First-principles data

## orthorhombic lead iron tin oxide PbFe2SnO6 (Pmn2_1), (110) surface, 8.9 Å thick film
DFT-PBEsol results
remark: not the ground state
total magnetic moment per atom: 0.79 μB/atom

## tetragonal calcium manganese iron silicide CaMnFeSi2 (I-4m2), (100) surface, 3.8 Å thick film
BLYP results
remark: doubtful
total magnetic moment per atom: 0.97 μB/atom

## tetragonal intermetallic Fe5Co3Pt2 (P4/mmm)
DFT-PBEsol results
total magnetic moment per atom: 1.99 μB/atom

## tetragonal intermetallic Hf5MoFe4 (P4/mmm), (110) surface, 6.6 Å thick film
r²SCAN+rVV10 results
total magnetic moment per atom: 0.60 μB/atom

## hexagonal intermetallic ZrMn6AlIn5 (P-6m2)
BEEF-vdW results
total magnetic moment per atom: 1.30 μB/atom

## trigonal intermetallic Ir2CoAl (P3m1), (11-20) surface, 6.8 Å thick film
DFT-HSE06 results
total magnetic moment per atom: 0.52 μB/atom

## monoclinic CdMn3Mg4S4Te4 (Cm)
DFT-HSE06 results
total magnetic moment per atom: 0.94 μB/atom

## WFe2Ni (I-4m2), (100) surface, 3.6 Å film
DFT-HSE06 results
total magnetic moment per atom: 1.34 μB/atom